At the PBEsol level, TaNbCN(11-20) surface (R3m) (film 6.3 angstroms in thickness) shows a N(E) within ~0.2 eV of EF of 0.555 states/eV per atom.
According to r²SCAN, the (100) surface of NbNi3 (Pmmn) (4.3 Å film) (remark: doubtful: it includes the strain energy of another functional's geometry) has a specific surface energy of 2.35 J m⁻².
At the rVV10 level, a neutral vacancy on the germanium sublattice (VGe) in a sheet of GeSb2Se2Te2 (28-site supercell) (remark: doubtful) shows an EA of 5.33 eV.
At the PBEsol level, Pb3Se2Te (P-3m1) (under -1.5% of biaxial strain in the (0001) plane ({111} on the underlying cubic axes)) shows a lattice parameter a of 4.324 Å and a cell length c of 10.96 Å.
According to MACE-MPA-0 (machine-learned potential), Sn5Si4C3 (Cm) has a formation energy per atom of 0.40 eV atom⁻¹.
At the PBE+D3(BJ) level, neutral antisite tellurium on the sulfur sublattice (TeS) (site 3 of 3) in Nb2S3Te (P3m1) (24-atom supercell, elemental reference states) shows a formation energy of 1.20 eV.
At the rSCAN level, a (11-20) slab of sodium yttrium sulfide (NaYS2) (R-3m) (film 3.9 angstroms in thickness) shows an EA of 2.38 eV.
At the PBE+D3(BJ) level, Hf3TiSSe7 (Cm) shows a lattice parameter a of 11.99 Å, a lattice constant b of 7.295 Å, a cell length c of 8.705 Å, a crystallographic density Dx of 7.025 g/cm^3, a mean nearest-neighbor separation of 2.563 Å and an interaxial angle β in the conventional cell of 133.5 degrees.